DFT results

Crystal & Symmetry & experiment & Theory & Remark & Magnetic moment [μB/atom] \\
\hline
Sr(BF$_{4}$)(HF$_{2}$) & P2 & - & r2SCAN & - & 0.00 \\
indium telluride chloride & P2$_{1}$/m & - & r2SCAN+rVV10 & - & 0.00 \\
Sn2P2S6 & R-3 & - & optB86b-vdW & - & 0.00 \\
zirconium nitride fluoride & R$\bar{3}$m & - & r2SCAN+D4 & - & 0.00 \\
BaAc$_{3}$Au$_{4}$ & Pm & - & r2SCAN+rVV10 & - & 0.00 \\
Mn$_{2}$VGa & Fm$\bar{3}$m & saturation moment per atom = 0.47 μB (L21, at 4.2 or 5 K) & r2SCAN & - & 1.11 \\
ThCuSnSb & P4/nmm & - & r2SCAN & - & 0.00 \\
ScVNi$_{2}$P$_{2}$ & P2$_{1}$/m & - & r2SCAN & the magnetic order is undecided & 0.33 \\
Mg$_{3}$Ga$_{2}$Si$_{3}$N$_{8}$ & P$\bar{4}$ & - & r2SCAN+rVV10 & - & 0.00 \\
LiBF$_{3}$(BF$_{4}$) & P3 & - & r2SCAN & - & 0.00 \\
TiBaOF4 & #29 & - & r2SCAN & - & 0.00 \\
Mg$_{2}$Pt & Pnma & - & r2SCAN & - & 0.00 \\
LaO$_{3}$H$_{3}$ & C2/m & - & HSE06 & - & 0.00 \\
trimercury dioxide sulfate & R3m & - & r2SCAN+rVV10 & - & 0.00 \\
Th3Al2Si3H & P-62m & - & r2SCAN & - & 0.00 \\
LuTc2 & P63/mmc & - & r2SCAN & - & 0.00 \\
NaCaBiSeS$_{2}$ & Imm2 & - & r2SCAN+rVV10 & - & 0.00 \\
Ca2YbAl2H2 & I4/mmm & - & PBE & - & 0.00 \\
NbRu$_{3}$B & Pm$\bar{3}$m & - & r2SCAN & - & 0.00 \\
Li$_{2}$Dy$_{3}$O(BO$_{3}$)$_{3}$ & P1 & - & r2SCAN & 4f moments left out & 0.00 \\
Cs$_{3}$NbO$_{4}$ & I$\bar{4}$2m & - & r2SCAN & - & 0.00 \\
YPdSn & P$\bar{6}$m2 & - & r2SCAN & - & 0.00 \\
cubic KSF & - & - & vdW-DF-cx & - & 0.00 \\
CaMgIn & P$\bar{6}$2m & - & PBEsol & - & 0.00 \\
skippenite (Bi2TeSe2) & R-3m & - & r2SCAN+D3 & - & 0.00 \\
Mg$_{2}$ZrTl & P4/mmm & - & r2SCAN & the magnetic order is undecided & 0.00 \\
S$_{4}$Cl & Imm2 & - & r2SCAN+rVV10 & - & 0.00 \\
K$_{2}$LiNbO$_{4}$ & I$\bar{4}$ & - & r2SCAN & - & 0.00 \\
NbAsO4 & C2/c & - & r2SCAN & - & 0.00 \\
Sc$_{2}$SnP & R$\bar{3}$m & - & r2SCAN & - & 0.00 \\
YBeSi$_{3}$ & I4mm & - & r2SCAN & - & 0.00 \\
CaLu$_{2}$O$_{4}$ & Pnma & - & r2SCAN & - & 0.00 \\